TiC (P63/mmc): calculated and measured properties

Lattice constant a: calculated: DFT (r2SCAN) 3.043 Å; DFT (PBEsol) 3.583 Å; DFT (PBE) 3.614 Å | expt.: 3.06 Å (hexagonal martensite, deformation-induced martensite)